| Crystal | Symmetry | System | Theory | Remark | Calculated band-gap energy [eV] |
|---|---|---|---|---|---|
| MnRh2Al | Fm-3m | - | r2SCAN+rVV10 | - | 0.0 |
| ordered Sb2Te0.5Se2.5 | #8 | - | HSE06+D3(BJ) | - | 0.4 |
| Mg8ScPt6 | #148 | - | HSE06 | - | 0.0 |
| In2AlAs3 | C2221 | (110) surface, 5.6 Å film | HSE06 | doubtful: the cells may differ in a second way, such as a distortion that only some of them made, so their differences needn't come from the stated change | 0.9 |
| ThRuSi3 | #107 | - | MS1 | - | 0.0 |
| LaNi4Zn2(100) surface | #139 | 9.3 Å thick film | HSE06 | - | 0.0 |
| Ti4MoCo3(110) surface | #123 | 10.7 Å thick film | HSE06 | - | 0.0 |
| MgPt5Pd2 | I4/mmm | (100) surface, 9.7 Å film | r²SCAN | - | 0.0 |